Simulation summary

Calculations on an isolated sheet of InGeS₃ [C2/m, monoclinic] (1L) with HISS yield a calculated smallest direct gap of 2.374 eV.

With HSE06 hybrid DFT, we obtain for Si₂GeSn [Fmm2, orthorhombic] a calculated smallest direct gap of 0.747 eV.